When RuMoVTa (space group P4mm) is calculated with MACE-MPA-0 (machine-learned potential), the formation energy is -0.3 eV per atom.
We ran DFT-LDA on BaLiSH (space group P4/nmm) and found that its formation energy is -1.3 eV per atom.
We ran rVV10 on Al2Cl2IBr3 (space group P1) and found that its formation energy is -1.4 eV per atom.
We ran r²SCAN on ScLu₃S₄F₄ (space group I4mm) and found that its formation energy is -3.2 eV per atom.
We ran SevenNet-0 (machine-learned potential) on PdGaO2 (space group R-3m) and found that its formation energy is -1.2 eV per atom.
We ran rev-vdW-DF2 on NiCoS2 (space group P-4m2) and found that its formation energy is -0.4 eV per atom.
We ran HSE on AlCu₇ (space group P6̄m2) (remark: doubtful: it includes the strain energy of another functional's geometry) and found that its formation energy is -0.1 eV per atom.
When ordered Mg₀.₅Cd₀.₅S₀.₅Te₀.₅ (space group P3m1) is calculated with PET-OMAD-S (machine-learned potential), the formation energy is -0.7 eV per atom.
We ran DFT-LDA on Bi₂Sr₃S₄Te₂ (space group R3̄m) (remark: doubtful: it includes the strain energy of another functional's geometry) and found that its formation energy is -1.4 eV per atom.
When ordered Rb₀.₅K₀.₅HI₂ (space group I222) is calculated with DFT-LDA, the formation energy is -1.1 eV per atom.
We ran r2SCAN-L on Co₃Mn₃Zr₃Si₂Ge (space group Imm2) (remark: doubtful: it includes the strain energy of another functional's geometry) and found that its formation energy is -0.3 eV per atom.
We ran MACE-MPA-0 (machine-learned potential) on Hf4ZnN2S (space group P-6m2) and found that its formation energy is -1.3 eV per atom.
We ran rev-vdW-DF2 on Ga₂Co (space group P4/mmm) and found that its formation energy is -0.3 eV per atom.
We ran r2SCAN+rVV10 on ordered Hf₀.₅Ti₀.₅Te₂ (space group P2/m) and found that its formation energy is -0.9 eV per atom.
We ran HSE on TiHf₂Mg (space group P4/mmm) and found that its formation energy is 0.1 eV per atom.
We ran PBEsol+D3 on Sn₅Mg (space group P6̄m2) and found that its formation energy is 0.0 eV per atom.
When Sn₃HfS₃Se₅ (space group P3m1) is calculated with MACE-MPA-0+D3(BJ) (machine-learned potential), the formation energy is -0.7 eV per atom.
When GaInTe₃ (space group P2₁/m) is calculated with rVV10, the formation energy is -0.2 eV per atom.
When AlTa₂ZrC₂ (space group P6₃mc) is calculated with r²SCAN, the formation energy is -0.7 eV per atom.
When PtNiGeSi (space group Pmc21) is calculated with r²SCAN, the formation energy is -0.4 eV per atom.
We ran GGA-PBEsol on BiMg₂N₃ (space group Cmc2₁) (remark: doubtful: two programs disagree under PBEsol) and found that its formation energy is -0.1 eV per atom.
We ran HSE on GeSi5C5Sn (space group P3m1) and found that its formation energy is 0.2 eV per atom.
When ordered LaIn₀.₅Al₀.₅ (space group P4/mmm) is calculated with WC, the formation energy is -0.4 eV per atom.
We ran GGA-PBEsol on ScLuSe₂ (space group R3m) and found that its formation energy is -1.7 eV per atom.
We ran r²SCAN on WVTaSi₆ (space group Fmm2) and found that its formation energy is -0.3 eV per atom.
When RhCdF₆ (space group R3̄) is calculated with SevenNet-l3i5 (machine-learned potential), the formation energy is -1.8 eV per atom.
When Hg4MgS5 (space group R-3m) is calculated with GGA-PBEsol, the formation energy is -0.3 eV per atom.
We ran LAK on ordered SrZn₀.₅Cd₀.₅C₂N₄ (space group Amm2) (remark: doubtful: it includes the strain energy of another functional's geometry) and found that its formation energy is -0.6 eV per atom.
When ordered Zn₀.₅Hg₀.₅PbO₃ (space group R3) is calculated with AM05, the formation energy is -0.8 eV per atom.
When Rh₃CuSc₂Si₄ (space group C222) is calculated with DFT-LDA (remark: doubtful: it includes the strain energy of another functional's geometry), the formation energy is -0.9 eV per atom.
When Mo2IrRh (space group P4/mmm) is calculated with MS2, the formation energy is -0.3 eV per atom.
When ZnCd₂SeS₂ (space group Cmc2₁) is calculated with PET-MAD-S 1.6 (machine-learned potential), the formation energy is -0.9 eV per atom.